Simulation summary

amorphous gallium-zinc oxide (2:1 Ga:Zn), Ga atom (neighbours O at 1.91, 1.92, 2.11 and 2.17 Å; H at 1.54 Å; nearest metal Ga at 2.83 Å; 1.54 Å from the defect) at an O vacancy with one H 2.6 Å away (charge -1; as H on metal; the missing O was bonded to 3 Ga; the metals nearest to the vacant site are Ga at 1.4 Å, Ga at 1.6 Å, Ga at 2.2 Å, Ga at 3.4 Å and Zn at 3.4 Å) by r²SCAN (remark: such values missed their lab check; a learned potential made the glass; metals trap two of the electrons; the sign means little, as η is near 1) => NQCC C_Q for Ga-71 39.8 MHz, EFG asymmetry parameter η 0.98
amorphous gallium-zinc oxide (5:1 Ga:Zn), Ga atom (bonded to 4 O; 3.12 Å from the defect) at an O vacancy with one H 2.1 Å away (charge -1; as H on metal; the missing O was bonded to 3 Ga; the metals nearest to the vacant site are Ga at 1.5 Å, Ga at 1.6 Å, Ga at 2.1 Å, Ga at 3.2 Å and Zn at 3.3 Å) by r²SCAN (remark: such values missed their lab check; a learned potential made the glass; metals trap two of the electrons) => NQCC C_Q for Ga-71 24.3 MHz, EFG asymmetry parameter η 0.57
amorphous In-Ga oxide (In:Ga = 1:5), Ga atom (with a share of the trapped electrons; neighbours O at 1.85, 1.86 and 1.92 Å; nearest metal Ga at 2.44 Å; 4.18 Å from the defect) at interstitial H (charge -1; as a hydroxyl; nearest metals Ga at 2.6 Å, Ga at 2.6 Å, Ga at 2.7 Å, Ga at 2.8 Å and Ga at 3.0 Å) by LAK on r2SCAN geometries (remark: such values missed their lab check; a learned potential made the glass; metals trap two of the electrons, and in HSE06 such forms are almost never as stable as charge +1; includes a lasting rearrangement of the glass) => NQCC C_Q for Ga-71 -21.0 MHz, EFG asymmetry parameter η 0.39
amorphous In-Ga-Zn-O (In:Ga:Zn = 2:3:1), Ga atom (bonded to 5 O at 1.84 to 2.29 Å) (the higher in coupling of 2 such), quenched structure 7, no defects by LAK on r2SCAN geometries (remark: such values missed their lab check; a learned potential made the glass) => NQCC C_Q for Ga-71 18.6 MHz
amorphous Ga-Zn oxide (Ga:Zn = 1:2), Ga atom (bonded to 5 O at 1.88 to 2.02 Å), defect-free, quenched sample 6 by r2SCAN with semicore states (remark: such values missed their lab check; a learned potential made the glass) => NQCC C_Q for Ga-71 24.1 MHz
Ga2O3 in the amorphous phase, Ga atom (bonded to 4 O at 1.84 to 1.86 Å) (the lower in coupling of 2 such), quenched structure 7, no defects by LAK on r2SCAN geometries (remark: such values missed their lab check; a learned potential made the glass) => NQCC C_Q for Ga-71 10.9 MHz
amorphous In-Ga-Zn-O (In:Ga:Zn = 1:3:6), Ga atom (bonded to 5 O at 1.85 to 2.03 Å), quenched structure 5, no defects by r2SCAN with semicore states (remark: such values missed their lab check; a learned potential made the glass) => NQCC C_Q for Ga-71 17.1 MHz
amorphous In-Ga-Zn-O (In:Ga:Zn = 3:2:1), Ga atom (bonded to 4 O; 3.48 Å from the defect) at an O vacancy holding one H (charge -1; as H on metal; the missing O was bonded to 4 In; nearest metals In at 1.9 Å, In at 2.1 Å, In at 2.4 Å, In at 2.9 Å and Ga at 3.5 Å) by HSE06 on r2SCAN geometries (remark: such values missed their lab check; a learned potential made the glass; it may ionize in a larger cell; metals trap two of the electrons, and in HSE06 such forms are almost never as stable as charge +1) => NQCC C_Q for Ga-71 22.7 MHz
amorphous phase of InGaZnO4 (3 K/ps quench), Ga atom (bonded to 4 O; 3.73 Å from the defect) at interstitial H (charge +1; as a hydroxyl; nearest metals Ga at 2.2 Å, Zn at 2.4 Å, Zn at 2.4 Å, Zn at 2.5 Å and In at 2.7 Å) by HSE06 on r2SCAN geometries (remark: such values missed their lab check; a learned potential made the glass) => NQCC C_Q for Ga-71 -11.3 MHz
amorphous In-Ga-Zn-O (In:Ga:Zn = 1:1:4), Ga atom (bonded to 4 O; 3.86 Å from the defect) (the higher in coupling of 2 such) at an O vacancy with one H 3.0 Å away (charge -1; as H on metal; the missing O was bonded to 1 In and 2 Zn; the metals nearest to the vacant site are In at 1.5 Å, Zn at 1.7 Å, Zn at 2.6 Å, Ga at 3.1 Å and Zn at 3.1 Å) by HSE06 on r2SCAN geometries (remark: such values missed their lab check; a learned potential made the glass; metals trap two of the electrons, and in HSE06 such forms are almost never as stable as charge +1) => NQCC C_Q for Ga-71 -15.6 MHz
amorphous indium-gallium oxide (1:2 In:Ga), Ga atom (bonded to 4 O; 2.89 Å from the defect) at interstitial H (charge -1; as H on metal; nearest metals Ga at 1.6 Å, Ga at 2.0 Å, Ga at 2.9 Å, Ga at 3.0 Å and In at 3.1 Å) by r²SCAN (remark: such values missed their lab check; a learned potential made the glass; usually not the lowest form at this charge) => NQCC C_Q for Ga-71 14.1 MHz, EFG asymmetry parameter η 0.86
amorphous gallium-zinc oxide (1:1 Ga:Zn), Ga atom (bonded to 4 O; 3.50 Å from the defect) at an O vacancy holding one H (charge -1; as H on metal; the missing O was bonded to 2 Ga and 1 Zn; nearest metals Ga at 1.7 Å, Ga at 2.0 Å, Zn at 2.2 Å, Ga at 3.6 Å and Ga at 3.6 Å) by LAK on r2SCAN geometries (remark: such values missed their lab check; a learned potential made the glass; metals trap two of the electrons) => NQCC C_Q for Ga-71 -15.8 MHz